Simulation summary

Cs2BrClF4 [P2/m] | DFT (r2SCAN) | volume: 27 Å³ per atom
RuIrO4 [Cmmm] | mBEEF | density of states within about 0.2 eV of the Fermi level: 0.441 states/eV per atom
CdIrZn2 [I-4m2] | r2SCAN+SOC | volume: 15 Å³ per atom
ZnAl3 [C2/m] | hybrid DFT (HSE06) | calculated band gap: 0.0 eV
Cs2SnI3Br [I4mm] | SevenNet-0 (machine-learned potential) (remark: without LO-TO splitting) | top optical phonon: 110 cm⁻¹
Heusler TiCo2Al | SevenNet-l3i5 (machine-learned potential) (remark: without LO-TO splitting) | top optical phonon: 260 cm⁻¹
t-zirconia, -1% uniaxial strain along [001] | DFT (LDA) | calculated band gap: 3.8 eV [experimental value: unstrained ZrO2 (tetragonal, P42/nmc): band gap 5.8 eV]
ordered Cd0.8Zn0.2S0.4Te0.6 [R3m] | Stillinger-Weber (force field) | elastic constant C44: 23.23 GPa | Poisson's ratio (Hill average): 0.286 | longitudinal speed of sound in a polycrystal: 3.852 km/s | transverse speed of sound in a polycrystal: 2.107 km/s | elastic Debye temperature: 227.8 K
A15 trichromium silicide, -3% biaxial strain in the (111) plane, other dimensions held | DFT (r2SCAN) | mean distance to the nearest neighbour: 2.256 Å | shortest distance from Si to its first shell of neighbours: 2.436 Å | longest distance from Si to its first shell of neighbours: 2.473 Å
ordered Cd0.75Zn0.25S0.125Se0.875 [P3m1] | hybrid DFT (HSE06) | calculated band gap: 1.6 eV
AlW2Mo5 [I4/mmm] | LAK | density of states within about 0.2 eV of the Fermi level: 0.651 states/eV per atom
KNa2P [Fm-3m] | PET-OMat-S (machine-learned potential) | volume: 24 Å³ per atom